First-principles data

When the (010) surface of Ba2SrIrO6 (C2/m) is calculated with band alignment (HSE06, as a correction to r2SCAN) (remark: about 1.9 eV less on a face of like energy), the HSE06 VBO for holes coming from InP is 0.15 eV and the HSE06 barrier min(Φe, Φh) for injection from InP at the most stable surface is 0.15 eV.

We ran band alignment (HSE06, as a correction to r2SCAN) on PbBi6O4(PO4)4 (001) (P-1) (against: InP) (remark: about 0.9 eV less on a face of like energy) and found that its HSE06 VBO for holes coming from InP is 1.74 eV and its HSE06 barrier min(Φe, Φh) for injection from InP at the most stable surface is 1.68 eV.